Computed values

Calculations on Ba4CoAu (C2/m, #12) (lattice parameters set to Ba4PtAu values) with r2SCAN meta-GGA (remark: doubtful: the average over energy may be far from the value at the Fermi level itself, and can even change the other way) yield a density of states within about 0.2 eV of the Fermi level of 0.717 states/eV per atom. With DFT (PBEsol), we obtain for MgZnAl4O8 (F-43m, #216) (at 8 GPa) a volume of 9 Å³/atom. With MVS, we obtain for GdO2 (Fm-3m, #225) a calculated band gap of 0.0 eV. Calculations on TlInCuCl2Br2 (Cmcm) with HSE06 hybrid DFT yield a calculated band gap of 0.0 eV. With r2SCAN meta-GGA, we obtain for AgCdPS4 (I-4, #82) a bulk modulus of 35 GPa. Calculations on CuZnHgBTe4 (I-4, #82) with r2SCAN meta-GGA yield a volume of 26 Å³/atom. With WC, we obtain for Sr2RuPt3Si4 (P-4m2, #115) a volume of 18 Å³/atom. With DFT-LDA, we obtain for WPt3 (P63/mmc) a density of states within about 0.2 eV of the Fermi level of 0.596 states/eV per atom.